1. the reaction CHNH2* → NH2* + CH* on Al-terminated Ni2Al3(10-11): harmonic transition-state theory on RPBE//rev-vdW-DF2 base-10 logarithm of the forward reaction rate constant in s⁻¹ at 200 °C 4.5, base-10 logarithm of the forward reaction rate constant in s⁻¹ at 300 °C 6.2, base-10 logarithm of the forward reaction rate constant in s⁻¹ at 400 °C 7.3, log10 of the backward rate constant in site⁻¹ s⁻¹ at 300 °C and unit coverages -12.3
2. the reaction HCO* → CO* + H* on Al/Ru-terminated RuAl(110): harmonic transition-state theory on RPBE//rev-vdW-DF2 base-10 logarithm of the forward reaction rate constant in s⁻¹ at 200 °C 9.7, base-10 logarithm of the forward reaction rate constant in s⁻¹ at 300 °C 10.3, base-10 logarithm of the forward reaction rate constant in s⁻¹ at 400 °C 10.8, log10 of the backward rate constant in site⁻¹ s⁻¹ at 300 °C and unit coverages -2.0
3. reaction cyclo[C(CH3)(NCH3)N(CH3)Si]* → SiC(CH3)(NCH3)2* on Ni/Si-terminated NiSi(010) (axes b < a < c): harmonic transition-state theory on optB88-vdW//rev-vdW-DF2 (remark: the same calculation in rev-vdW-DF2 missed its lab check on barriers; a bond is so stretched that an adsorbate may be little more than its pieces; the barrier may be far too high, as the path may not begin at the reactant's lowest pose) base-10 logarithm of the forward reaction rate constant in s⁻¹ at 200 °C 7.5, base-10 logarithm of the forward reaction rate constant in s⁻¹ at 300 °C 8.4, base-10 logarithm of the forward reaction rate constant in s⁻¹ at 400 °C 9.0
4. the reaction CH3CH2OH* → CH2CH2OH* + H* on Rh(111) precovered with 3.0 CH2CHCH2 per nm², 1.01 nm² cell: harmonic transition-state theory on rev-vdW-DF2 (remark: this method missed its lab check on clean surfaces' barriers) base-10 logarithm of the forward reaction rate constant in s⁻¹ at 200 °C 3.3, base-10 logarithm of the forward reaction rate constant in s⁻¹ at 300 °C 4.7, base-10 logarithm of the forward reaction rate constant in s⁻¹ at 400 °C 5.7, log10 of the backward rate constant in site⁻¹ s⁻¹ at 300 °C and unit coverages 6.9
5. the reaction HBr* → Br* + H* on Si-terminated NbSi2(10-12) precovered with 6.5 Br per nm², 1.53 nm² cell: harmonic transition-state theory on optB88-vdW//rev-vdW-DF2 (remark: the same calculation in rev-vdW-DF2 missed its lab check on clean surfaces' barriers; the surface itself rearranges) base-10 logarithm of the forward reaction rate constant in s⁻¹ at 200 °C 5.4, base-10 logarithm of the forward reaction rate constant in s⁻¹ at 300 °C 6.6, base-10 logarithm of the forward reaction rate constant in s⁻¹ at 400 °C 7.5, log10 of the backward rate constant in site⁻¹ s⁻¹ at 300 °C and unit coverages 2.6, decadic logarithm of the reactive sticking coefficient at 300 °C in the absence of blocking by the layer -5.3
6. reaction Ti(cyclo[CCHCHCHCH])(CH3)2(Cp)* → Ti(CH3)2(Cp)* + cyclo[CCHCHCHCH]* on Si-terminated C49-TiSi2(021) (axes a < c < b): harmonic transition-state theory on rev-vdW-DF2 (remark: this method missed its lab check on barriers; DFT didn't follow the whole path) base-10 logarithm of the forward reaction rate constant in s⁻¹ at 200 °C 1.9, base-10 logarithm of the forward reaction rate constant in s⁻¹ at 300 °C 3.9, base-10 logarithm of the forward reaction rate constant in s⁻¹ at 400 °C 5.3, log10 of the backward rate constant in site⁻¹ s⁻¹ at 300 °C and unit coverages 1.8
7. N2H4(ads) → NH2NH(ads) + H(ads) on Ir(111) at a F precoverage of 7.8 nm⁻², 1.03 nm² cell: harmonic transition-state theory on optB88-vdW//rev-vdW-DF2 (remark: the same calculation in rev-vdW-DF2 missed its lab check on clean surfaces' barriers; the barrier may be too high, as the path starts above the reactants' lowest state) base-10 logarithm of the forward reaction rate constant in s⁻¹ at 200 °C -4.2, base-10 logarithm of the forward reaction rate constant in s⁻¹ at 300 °C -1.1, base-10 logarithm of the forward reaction rate constant in s⁻¹ at 400 °C 1.0
8. reaction Rh(CH2CHCH2)(CO)2* → Rh(CH2CCH2)(CO)2* + H* on Si-terminated MnP-type RhSi(011) (axes b < a < c) precovered with 3.8 CH2CHCH2 per nm², 1.58 nm² cell: harmonic transition-state theory on rev-vdW-DF2 (remark: this method missed its lab check on clean surfaces' barriers; the layer has a lower arrangement that the search missed; the surface itself rearranges; the barrier may be too low, as DFT didn't follow the whole path; may be too fast, as any rise to the separated fragments isn't counted) base-10 logarithm of the forward reaction rate constant in s⁻¹ at 200 °C -0.6, base-10 logarithm of the forward reaction rate constant in s⁻¹ at 300 °C 2.0, base-10 logarithm of the forward reaction rate constant in s⁻¹ at 400 °C 3.8
9. the reaction Al(iPr-amd)(CH3)* → Al(CH3)* + iPr-amd* on Co(0001), iPr-amd: N,N'-diisopropylacetamidinate: harmonic transition-state theory on RPBE//rev-vdW-DF2 base-10 logarithm of the forward reaction rate constant in s⁻¹ at 200 °C 2.5, base-10 logarithm of the forward reaction rate constant in s⁻¹ at 300 °C 4.2, base-10 logarithm of the forward reaction rate constant in s⁻¹ at 400 °C 5.4, log10 of the backward rate constant in site⁻¹ s⁻¹ at 300 °C and unit coverages 7.2
10. IrCl(CO)3* + H* -> Ir(CO)3* + HCl* on Al/Ir-terminated IrAl(110), H precoverage 7.8 per nm², 1.02 nm² cell: harmonic transition-state theory on rev-vdW-DF2 (remark: this method missed its lab check on clean surfaces' barriers; a bond is so stretched that an adsorbate may be little more than its pieces; an adsorbed state may be short-lived; the layer rearranges into a higher form than its reference, and a lower one may exist; may be too fast, as any rise to the separated fragments isn't counted) log10 of the forward rate constant in s⁻¹ at 200 °C, per site at unit coverages -0.7, log10 of the forward rate constant in s⁻¹ at 300 °C, per site at unit coverages 1.6, log10 of the forward rate constant in s⁻¹ at 400 °C, per site at unit coverages 3.3
11. AlH(CH3)2* → Al(CH3)2* + H* on Al3Ti(110), Al-terminated, 3.6 CH3CH(CH3)O nm⁻² precoverage, 1.4 nm² cell: harmonic transition-state theory on optB88-vdW//rev-vdW-DF2 (remark: the same calculation in rev-vdW-DF2 missed its lab check on clean surfaces' barriers; the layer rearranges into a higher form than its reference, and a lower one may exist; an adsorbed state may be short-lived; the barrier may be too low, as DFT didn't follow the whole path) base-10 logarithm of the forward reaction rate constant in s⁻¹ at 200 °C 4.5, base-10 logarithm of the forward reaction rate constant in s⁻¹ at 300 °C 6.1, base-10 logarithm of the forward reaction rate constant in s⁻¹ at 400 °C 7.3, log10 of the backward rate constant in site⁻¹ s⁻¹ at 300 °C and unit coverages 0.3
12. reaction Al(Me-amd)I* → AlI* + Me-amd* on Al-terminated NiAl(100), Me-amd: N,N'-dimethylacetamidinate: harmonic transition-state theory on optB88-vdW//rev-vdW-DF2 (remark: the same calculation in rev-vdW-DF2 missed its lab check on barriers) base-10 logarithm of the forward reaction rate constant in s⁻¹ at 200 °C 6.2, base-10 logarithm of the forward reaction rate constant in s⁻¹ at 300 °C 7.6, base-10 logarithm of the forward reaction rate constant in s⁻¹ at 400 °C 8.5
13. transfer of SiH from adsorbed cyclo[C(CH2CH3)(SiH)CHCHCHCH] to the (Co,Si)-terminated (110) face of CoSi2 to leave an adsorbed EtCp ligand: harmonic transition-state theory on RPBE//rev-vdW-DF2 base-10 logarithm of the forward reaction rate constant in s⁻¹ at 200 °C 7.3, base-10 logarithm of the forward reaction rate constant in s⁻¹ at 300 °C 8.5, base-10 logarithm of the forward reaction rate constant in s⁻¹ at 400 °C 9.3, log10 of the backward rate constant in site⁻¹ s⁻¹ at 300 °C and unit coverages 2.1
14. breakdown of CH2CH already adsorbed on Si/Ti-terminated Ti5Si3(0001) into CH2* and CH*: harmonic transition-state theory on RPBE//rev-vdW-DF2 (remark: the program warned about an electronic state) base-10 logarithm of the forward reaction rate constant in s⁻¹ at 200 °C 2.6, base-10 logarithm of the forward reaction rate constant in s⁻¹ at 300 °C 4.5, base-10 logarithm of the forward reaction rate constant in s⁻¹ at 400 °C 5.8, log10 of the backward rate constant in site⁻¹ s⁻¹ at 300 °C and unit coverages -0.3
15. the reaction NiCl2* → NiCl* + Cl* on Si-terminated NiSi2(111) precovered with 6.1 I per nm², 1.15 nm² cell: harmonic transition-state theory on optB88-vdW//rev-vdW-DF2 (remark: the same calculation in rev-vdW-DF2 missed its lab check on clean surfaces' barriers; a bond is so stretched that an adsorbate may be little more than its pieces; further bonds break past the saddle) base-10 logarithm of the forward reaction rate constant in s⁻¹ at 200 °C 11.0, base-10 logarithm of the forward reaction rate constant in s⁻¹ at 300 °C 11.3, base-10 logarithm of the forward reaction rate constant in s⁻¹ at 400 °C 11.4
16. reaction MoO(Cp)* → MoO* + (Cp)* on Mo(321): harmonic transition-state theory on optB88-vdW//rev-vdW-DF2 (remark: the same calculation in rev-vdW-DF2 missed its lab check on barriers; an adsorbate's ring lies on the surface, and has nearly left its metal) base-10 logarithm of the forward reaction rate constant in s⁻¹ at 200 °C 8.3, base-10 logarithm of the forward reaction rate constant in s⁻¹ at 300 °C 9.1, base-10 logarithm of the forward reaction rate constant in s⁻¹ at 400 °C 9.7